Calculated properties

- a-InGaZnO (In:Ga:Zn = 2:3:1), In atom (bonded to 5 O and 1 H; to 6 O without the defect; 2.16 Å from the defect) at an O vacancy holding two H (charge +2; as one H on metal and a hydroxyl; the missing O was bonded to 1 In, 2 Ga and 1 Zn; nearest metals Ga at 1.8 Å, Ga at 2.3 Å, In at 2.4 Å, Zn at 2.8 Å and Ga at 3.4 Å): HSE06 on r2SCAN geometries (remark: such values missed their lab check, which had only other elements; a learned potential made the glass) ¹¹⁵In C_Q 281 MHz
- a-InGaZnO (In:Ga:Zn = 4:1:1), In atom (bonded to 6 O; 3.16 Å from the defect) at interstitial H (charge -1; as a hydroxyl; nearest metals In at 2.5 Å, In at 2.7 Å, In at 2.8 Å, In at 3.2 Å and In at 3.3 Å): LAK on r2SCAN geometries (remark: such values missed their lab check, which had only other elements; a learned potential made the glass; metals trap two of the electrons, and in HSE06 such forms are almost never as stable as charge +1; includes a lasting rearrangement of the glass) ¹¹⁵In C_Q -109 MHz
- non-crystalline In-Ga oxide of metal composition In:Ga = 2:1, In atom (bonded to 5 O at 2.09 to 2.21 Å), defect-free, melt-quenched sample 3: r²SCAN (remark: such values missed their lab check, which had only other elements; a learned potential made the glass) ¹¹⁵In C_Q 208 MHz, asymmetry parameter η of the electric field gradient tensor 0.81
- a-InGaZnO (In:Ga:Zn = 3:1:1), In atom (bonded to 5 O; 3.70 Å from the defect) at interstitial H (charge -1; as H on metal; nearest metals Zn at 1.6 Å, In at 1.9 Å, In at 2.3 Å, Zn at 3.0 Å and Zn at 3.5 Å): LAK on r2SCAN geometries (remark: such values missed their lab check, which had only other elements; a learned potential made the glass; usually not the lowest form at this charge) ¹¹⁵In C_Q 287 MHz
- non-crystalline In-Zn oxide of metal composition In:Zn = 2:1, In atom (bonded to 5 O; 3.52 Å from the defect) at an O vacancy holding one H (charge -1; as H on metal; the missing O was bonded to 3 In; nearest metals In at 1.8 Å, In at 2.0 Å, In at 3.0 Å, In at 3.5 Å and Zn at 3.5 Å): HSE06 on r2SCAN geometries (remark: such values missed their lab check, which had only other elements; a learned potential made the glass; it may ionize in a larger cell; metals trap two of the electrons, and in HSE06 such forms are almost never as stable as charge +1; includes a lasting rearrangement of the glass) ¹¹⁵In C_Q -193 MHz
- non-crystalline In-Ga oxide of metal composition In:Ga = 1:2, In atom (neighbours O at 2.04, 2.15, 2.17, 2.31 and 2.34 Å; nearest metal Ga at 3.39 Å; 1.57 Å from the defect) at an O vacancy (charge +2; the missing O was bonded to 2 In and 1 Ga; nearest metals In at 1.6 Å, Ga at 2.6 Å, In at 2.6 Å, Ga at 3.1 Å and Ga at 3.6 Å): HSE06 on r2SCAN geometries (remark: such values missed their lab check, which had only other elements; a learned potential made the glass; includes a lasting rearrangement of the glass) ¹¹⁵In C_Q 257 MHz, asymmetry parameter η of the electric field gradient tensor 0.13
- non-crystalline In-Zn oxide of metal composition In:Zn = 5:1, In atom (bonded to 5 O; 3.49 Å from the defect) at two interstitial H from a split H2 (charge 0; as one H on metal and a hydroxyl; the metals nearest to either H are In at 1.8 Å, Zn at 2.3 Å, In at 2.6 Å, In at 2.8 Å and In at 3.2 Å): LAK on r2SCAN geometries (remark: such values missed their lab check, which had only other elements; a learned potential made the glass) ¹¹⁵In C_Q 184 MHz
- a-InGaZnO (In:Ga:Zn = 10:1:1), In atom (bonded to 5 O at 2.07 to 2.31 Å), defect-free, melt-quenched sample 7: HSE06 on r2SCAN geometries (remark: such values missed their lab check, which had only other elements; a learned potential made the glass) ¹¹⁵In C_Q -183 MHz
- a-InGaZnO (In:Ga:Zn = 3:2:1), In atom (bonded to 6 O; 3.78 Å from the defect) at an O vacancy holding one H (charge -1; as H on metal; the missing O was bonded to 1 In, 1 Ga and 1 Zn; nearest metals In at 1.7 Å, Ga at 1.8 Å, Ga at 2.7 Å, Ga at 3.1 Å and In at 3.7 Å): HSE06 on r2SCAN geometries (remark: such values missed their lab check, which had only other elements; a learned potential made the glass; metals trap two of the electrons, and in HSE06 such forms are almost never as stable as charge +1; includes a lasting rearrangement of the glass) ¹¹⁵In C_Q -193 MHz
- non-crystalline In-Ga oxide of metal composition In:Ga = 3:1, In atom (with a share of the trapped electrons; neighbours O at 2.13, 2.20, 2.21, 2.25 and 2.33 Å; nearest metal In at 3.02 Å; 2.36 Å from the defect) at an O vacancy holding one H (charge -1; as H on metal; the missing O was bonded to 4 In; nearest metals In at 1.7 Å, In at 2.3 Å, In at 2.4 Å, In at 2.7 Å and In at 3.2 Å): HSE06 on r2SCAN geometries (remark: such values missed their lab check, which had only other elements; a learned potential made the glass; it may ionize in a larger cell; metals trap two of the electrons, and in HSE06 such forms are almost never as stable as charge +1) ¹¹⁵In C_Q 134 MHz, asymmetry parameter η of the electric field gradient tensor 0.61
- amorphous In-Zn oxide (In:Zn = 1:2), In atom (bonded to 5 O at 2.06 to 2.30 Å), defect-free, quenched sample 4: r²SCAN (remark: such values missed their lab check, which had only other elements; a learned potential made the glass) ¹¹⁵In C_Q 178 MHz, asymmetry parameter η of the electric field gradient tensor 0.30
- a-InGaZnO (In:Ga:Zn = 2:1:2), In atom (bonded to 5 O; 3.36 Å from the defect) at interstitial H (charge -1; as a hydroxyl; nearest metals Zn at 2.5 Å, In at 2.7 Å, In at 2.8 Å, In at 3.0 Å and Zn at 3.1 Å): HSE06 on r2SCAN geometries (remark: such values missed their lab check, which had only other elements; a learned potential made the glass; metals trap two of the electrons, and in HSE06 such forms are almost never as stable as charge +1; includes a lasting rearrangement of the glass) ¹¹⁵In C_Q -73 MHz
- non-crystalline In-Zn oxide of metal composition In:Zn = 1:1, In atom (bonded to 6 O; 3.77 Å from the defect) at an O vacancy (charge +2; the missing O was bonded to 2 In and 2 Zn; nearest metals In at 2.1 Å, In at 2.2 Å, Zn at 2.4 Å, Zn at 2.7 Å and Zn at 3.3 Å): HSE06 on r2SCAN geometries (remark: such values missed their lab check, which had only other elements; a learned potential made the glass) ¹¹⁵In C_Q 332 MHz
- amorphous In2O3 (a-In2O3), In atom (bonded to 6 O; 3.89 Å from the defect) at interstitial H (charge -1; as H on metal; nearest metals In at 2.1 Å, In at 2.2 Å, In at 2.4 Å, In at 2.5 Å and In at 3.2 Å): HSE06 on r2SCAN geometries (remark: such values missed their lab check, which had only other elements; a learned potential made the glass; usually not the lowest form at this charge; includes a lasting rearrangement of the glass) ¹¹⁵In C_Q -114 MHz